Compound  Space group  System  experimental value  Theory  Remark  Result
MnPd2Ga  Fm-3m, cubic  -  formation enthalpy = -0.565 eV/atom (L21)  rSCAN  doubtful: it includes the strain energy of another functional's geometry  formation energy -0.61 eV per atom
RbCsPtF6  P312, trigonal  -  -  HSE06  -  crystal density 4.195 g/cm3; mean nearest-neighbor separation 2.165 Å; unit-cell parameter a 6.704 Å; unit-cell parameter c 5.365 Å; avg. NN distance at the Cs site (6 neighbors) 2.876 Å
KAgZn3O4  Cm, monoclinic  +0.8% (010) biaxial strain  -  r2SCAN  -  strain-induced change in total energy 0.830 meV atom⁻¹; mean in-plane stress (negative in compression) 1.235 GPa
Ge3Si2  R-3m, rhombohedral  +1.5% (0001) biaxial strain  -  Tersoff (force field)  -  atomic volume 22.0 Å³ per atom
Sc2GaN3  P-3m1, trigonal  -0.5% (0001) biaxial strain  -  rVV10  -  calculated energy band gap 0.80 eV
NaAcSbH  P-6m2  +1% uniaxial strain along [0001]  -  SevenNet-l3i5+D3(BJ) (machine-learned potential)  -  axial stress under uniaxial loading (tensile positive) 0.829 GPa
Cu3PS4  P-43m, cubic  -  -  PBEsol  -  compression modulus 94 GPa
MgHg3S4  P-4m2  -  -  HSE06  -  calculated energy band gap 1.17 eV
MgPb2S2Se  I4/mmm, tetragonal  at 4 GPa  -  HLE16  -  calculated smallest valence-to-conduction band gap at the same k-point 2.039 eV
Ge5SSe3Te  I4mm, tetragonal  -  -  r2SCAN  -  directional harmonic mean hole mass ⟨1/mh*⟩⁻¹ 0.107 m0
Tl3NbO4  Imm2  at 6 GPa  -  r2SCAN  -  unit-cell parameter a 5.939 Å; lattice constant b 8.043 Å; unit-cell parameter c 6.129 Å; crystal density 8.736 g/cm3; mean nearest-neighbor separation 2.047 Å; shortest Tl–X distance (X in the first shell) 2.387 Å
HfTaNb2Ge2  I4mm, tetragonal  -  -  PET-MAD-S 1.6 (machine-learned potential)  -  lowest optical phonon frequency at Γ (imaginary shown as negative) 77.71 cm⁻¹
RhPt2Zn  Cmmm, orthorhombic  -4.5% biaxial strain parallel to (001), zero out-of-plane strain  -  OFR2  -  DOS within ~0.2 eV of EF 0.704 states/eV per atom; Fermi-surface average of vF 5.328 10⁵ m/s; strain-induced change in total energy 121.4 meV atom⁻¹; mean in-plane stress (negative in compression) -33.95 GPa
YLaSi2  Amm2, orthorhombic  -  -  HSE12  -  atomic volume 23.7 Å³ per atom
ScNbMn2  P4/mmm, tetragonal  -  -  PBEsol  -  calculated energy band gap 0.00 eV
ZrN  P-62m, hexagonal  +2.4% biaxial strain parallel to (0001), zero out-of-plane strain  -  PET-OMAD-S (machine-learned potential)  -  lowest optical phonon frequency at Γ (imaginary shown as negative) 142.1 cm⁻¹
Cu2ThBr6  P-31m  -  -  r²SCAN+D3(BJ)  -  crystal density 5.597 g/cm3; mean nearest-neighbor separation 2.705 Å; unit-cell parameter a 6.680 Å; unit-cell parameter c 6.438 Å; avg. NN distance at the Cu site (6 neighbors) 2.688 Å
LuTaN2  P63/mmc, hexagonal  -  -  PBEsol  -  lowest optical phonon frequency at Γ (imaginary shown as negative) 87.42 cm⁻¹
Mg2PbGeAs4  I-4  -  -  PBEsol  without LO-TO splitting  highest Γ-point phonon frequency 297 cm⁻¹
Mg2HgN2  C2/m  -  -  HSE06  -  atomic volume 14.9 Å³ per atom
PtIr2Cu  P4/mmm, tetragonal  -  -  PBEsol  without LO-TO splitting  highest Γ-point phonon frequency 242 cm⁻¹
NiRhAl2  P3m1, trigonal  -  -  PBEsol  doubtful  phonon-limited basal-plane resistivity at 300 K 12.63 micro-ohm cm; λ 0.339
VInSbF6  P3  +2% biaxial strain in the (0001) plane  -  r²SCAN+rVV10  -  unit-cell parameter a 5.959 Å; unit-cell parameter c 4.683 Å; crystal density 4.629 g/cm3; mean nearest-neighbor separation 2.080 Å; shortest V–X distance (X in the first shell) 2.034 Å; distance from V to its farthest first-shell neighbor 2.175 Å
Tl2BiAsTe4  P2/m, monoclinic  -  -  LDA  -  formation energy -0.16 eV per atom
YScCSe  P-3m1  -  -  PBEsol  -  unit-cell parameter a 3.595 Å; unit-cell parameter c 12.67 Å; crystal density 5.264 g/cm3; mean nearest-neighbor separation 2.510 Å
Ta3Mg  P4/mmm  -  -  LDA  -  ΘD (elastic) 294.2 K
FrCs4HBr4  I4/m, tetragonal  -1.5% [100] uniaxial strain  -  PBEsol  without LO-TO splitting  highest Γ-point phonon frequency 420 cm⁻¹
Ga5P2As2Sb  R3m  -  -  PBEsol0+SOC  -  calculated smallest valence-to-conduction band gap at the same k-point 0.998 eV
Sc2S3  R-3c, rhombohedral  +0.8% (11-20) biaxial strain  unstrained Sc2S3 (Fddd): band gap = 2.78 eV  r2SCAN  -  calculated energy band gap 1.91 eV
Zn2AlPN4  I-4  -  -  AM05  -  CBM effective mass 0.49 m0
CdZn5S4Se2  P3m1, trigonal  -  -  LDA  -  CBM effective mass 0.13 m0
AuInSn  P2/m, monoclinic  -  -  HSE06  -  atomic volume 23.2 Å³ per atom